| Crystal | Symmetry | System | Theory | Remark | Result |
|---|---|---|---|---|---|
| BaPdLiGa | R3m | - | DFT-HSE06 | - | formation energy -0.57 eV per atom |
| Al3NPAs | Imm2 | -2% biaxial strain in the (001) plane | DFT (LDA) | doubtful: the gap is so narrow that the bands may be crossed or inverted | computed band gap 0.02 eV |
| orthorhombic ScLuS2Cl2 | No. 25 | - | r²SCAN+D3(BJ) | - | lattice constant a 3.766 Å; lattice constant b 5.173 Å; lattice constant c 7.420 Å; density 4.077 g/cm³; mean distance to the nearest neighbour 2.564 Å; mean distance from Cl to its 2 nearest neighbours 2.548 Å |
| tetragonal CuPt2Y | No. 139 | - | DFT-PBEsol | - | bulk modulus 160 GPa |
| orthorhombic AlGa2InP2N2 | No. 25 | - | PET-OMAD-S (machine-learned potential) | - | volume 16.3 Å³ per atom |
| hexagonal MoHf2Ta2P5 | No. 187 | in the unit cell of Ta2Nb2MoP5 | DFT-PBEsol | - | resistivity from phonons at 300 K (in the basal plane) 55.87 μΩ cm; resistivity from phonons at 300 K (along c) 255.2 μΩ cm; electron-phonon coupling constant λ 0.530; electrons' mean free path at 300 K 2.870 nm |
| tetragonal Ru3Ti2Zr | No. 123 | - | PET-MAD-S 1.6 (machine-learned potential) | without LO-TO splitting | highest zone-center phonon 316 cm⁻¹ |
| monoclinic InCuSb | No. 11 | - | DFT-PBEsol | - | computed band gap 0.00 eV |
| trigonal Ga2Cu2ScMg | No. 164 | - | DFT-PBEsol | - | volume 15.7 Å³ per atom |
| cubic TiPbF6 | No. 225 | - | PET-MAD-S 1.6 (machine-learned potential) | without LO-TO splitting | highest zone-center phonon 625 cm⁻¹ |
| CuC4N2H4Cl2 | C2/m | at 3 GPa | HSE06+D3(BJ) | - | lowest optical phonon at the zone centre (negative if imaginary) 113.6 cm⁻¹ |
| Pd4Se | P-421c | +1.2% uniaxial strain along [001] | PET-OMAD-S (machine-learned potential) | without LO-TO splitting | highest zone-center phonon 232 cm⁻¹ |
| Zn2TeSe | Cm | - | DFT-PBEsol | doubtful | static dielectric constant 9.8 |
| NbRu4Al3 | Pmmm | - | DFT-r2SCAN | - | density of states within about 0.2 eV of the Fermi level 0.517 states/eV per atom |
| monoclinic Cd2MgCl6 | No. 12 | - | HSE06+D3(BJ) | - | bulk modulus 24 GPa |
| monoclinic GaAlK2S4 | No. 5 | - | r²SCAN+D3(BJ) | - | electron effective mass 0.37 electron masses |
| cubic Ga4P3As | No. 215 | in the unit cell of Ga4P3Sb | r²SCAN50 | - | computed smallest direct gap 3.972 eV |
| Ruddlesden-Popper SnBa2O4 | - | -1.6% isotropic strain within the (001) plane | PET-OMat-S (machine-learned potential) | - | energy relative to the unstrained cell 4.980 meV/atom; mean in-plane stress, positive in tension -2.997 GPa |
| cubic VKCl6 | No. 216 | - | r²SCANh | - | computed band gap 1.64 eV |
| PdAl2 | Fm-3m | +3.6% biaxial strain in the (001) plane | LAK | - | volume 18.1 Å³ per atom |
| tetragonal Al2GaP2As | No. 119 | - | PBEsol+D3 | doubtful | electron effective mass 0.33 electron masses |
| cubic Cd3HgSe4 | No. 215 | in the unit cell of HgZn3Se4 | DD-r²SCANH+SOC | - | computed smallest direct gap 1.506 eV |
| monoclinic GaCu2Pt2Ni | No. 10 | - | DFT (LDA) | - | density of states within about 0.4 eV of the Fermi level 0.537 states/eV per atom |
| Ba2O2Te | C2/m | - | DFT-r2SCAN | - | volume 26.2 Å³ per atom |
| tetragonal SnGeO4 | No. 119 | +1% isotropic strain within the (001) plane | rigid-ion Morse (force field) | - | energy relative to the unstrained cell 2.529 meV/atom; mean in-plane stress, positive in tension 3.431 GPa |
| tetragonal Zn4AgInLa6 | No. 139 | in the unit cell of Y6InAgZn4 | DFT-r2SCAN | - | mean distance to the nearest neighbour 3.101 Å; mean distance from the La site to its first shell of neighbours 3.300 Å |
| Cu2CdPbSTe3 | Cm | on the lattice of Cu2CdGeSTe3 | DFT-PBEsol | - | lowest optical phonon at the zone centre (negative if imaginary) 20.69 cm⁻¹ |
| trigonal ReNbSSe3 | No. 156 | - | DFT (LDA) | - | magnetic moment 0.00 μB per atom |
| tetragonal Cd2RuSc2 | No. 139 | - | DFT-HSE06 | - | density of states within about 0.2 eV of the Fermi level 0.318 states/eV per atom |
| Zn2Cd2STe3 | C2 | - | DFT-PBEsol | - | lowest optical phonon at the zone centre (negative if imaginary) 44.31 cm⁻¹ |
| LuInO3 | Imma | - | DFT-HSE06 | - | formation energy -2.54 eV per atom |
| monoclinic Zn2MgAsClI2 | No. 6 | - | DFT-PBEsol | - | formation energy -0.78 eV per atom |